{"formula": "rhombohedral Ir3 Mg2 Ta2", "sg": "R-3m, No. 166", "case": "neutral Ir vacancy defect (11-fold site), 28 atoms per supercell", "xc": "HISS", "density of states within about 0.4 eV of the Fermi level [states/eV per atom]": 0.241}
{"formula": "Zr2Zn3Ga3", "sg": "Pmmm", "case": "neutral Ga vacancy (next to 2 Ga, 6 Zn and 4 Zr), 32-atom cell", "xc": "r2SCAN", "density of states within about 0.4 eV of the Fermi level [states/eV per atom]": 0.312}
{"formula": "trigonal ordered Ta1.75Nb0.25N", "sg": "P3m1, No. 156", "case": "neutral Ta vacancy defect (site 5 of 7), 48 atoms per supercell", "xc": "r2SCAN", "density of states within about 0.4 eV of the Fermi level [states/eV per atom]": 0.415}
{"formula": "tetragonal Ca1 La4 Te5", "sg": "I4/mmm, No. 139", "case": "neutral La vacancy defect (site 1 of 2), 50 atoms per supercell", "xc": "PBEsol", "density of states within about 0.4 eV of the Fermi level [states/eV per atom]": 0.527}
{"formula": "orthorhombic Al6 Ni5 Pt1", "sg": "Pmmm, No. 47", "xc": "HSE06", "density of states within about 0.4 eV of the Fermi level [states/eV per atom]": 0.298}
{"formula": "MnIr3Al2", "sg": "P-3m1", "case": "Ga substituting for Al, 1 in 12", "xc": "r2SCAN", "density of states within about 0.4 eV of the Fermi level [states/eV per atom]": 0.307, "spin polarisation near the Fermi level [%]": 58.19, "net spin moment of the cell [μB]": 25.17, "largest spin moment on one atom [μB]": 3.808}
{"formula": "trigonal ordered Zr0.25Ti0.75Zn2", "sg": "P3m1, No. 156", "xc": "PBEsol", "density of states within about 0.4 eV of the Fermi level [states/eV per atom]": 0.716, "spin polarisation near the Fermi level [%]": -12.30, "largest spin moment on one atom [μB]": 1.095}
{"formula": "ZrInSb2", "sg": "Amm2", "case": "neutral H interstitial, 24-atom cell", "xc": "r2SCAN", "density of states within about 0.4 eV of the Fermi level [states/eV per atom]": 0.322}
{"formula": "monoclinic Pd1 Pt1 Si1", "sg": "Pm, No. 6", "xc": "HSEsol", "density of states within about 0.4 eV of the Fermi level [states/eV per atom]": 0.163}
{"formula": "rhombohedral ordered CaMg0.5Zn1.5", "sg": "R-3m, No. 166", "xc": "HSE06", "density of states within about 0.4 eV of the Fermi level [states/eV per atom]": 0.492}
{"formula": "cubic Ga2 N1 Sc6", "sg": "Fm-3m, No. 225", "case": "Cd-on-Ga substitution, 1 out of 8", "xc": "HSE12s", "density of states within about 0.4 eV of the Fermi level [states/eV per atom]": 0.750}
{"formula": "Cr2B", "sg": "I4/mcm", "xc": "rev-vdW-DF2", "density of states within about 0.4 eV of the Fermi level [states/eV per atom]": 0.845}
{"formula": "cubic Au2 Si1", "sg": "Fm-3m, No. 225", "case": "In-on-Si substitution, 1 out of 16", "xc": "LDA", "density of states within about 0.4 eV of the Fermi level [states/eV per atom]": 0.354}
{"formula": "Y2Ir3Zn", "sg": "R-3m", "case": "neutral Ir vacancy, 24-atom cell", "xc": "SCAN", "density of states within about 0.4 eV of the Fermi level [states/eV per atom]": 0.660}
{"formula": "Mg2Y3Ag", "sg": "P4/mmm", "case": "neutral Mg-on-Y antisite (14-fold site), 24-atom cell", "xc": "r2SCAN", "density of states within about 0.4 eV of the Fermi level [states/eV per atom]": 0.809}
{"formula": "orthorhombic Hf1 Sc1 Zr6", "sg": "Amm2, No. 38", "case": "neutral antisite Sc on the Zr sublattice (site 2 of 4), 32 atoms per supercell", "xc": "PBEsol", "density of states within about 0.4 eV of the Fermi level [states/eV per atom]": 0.987}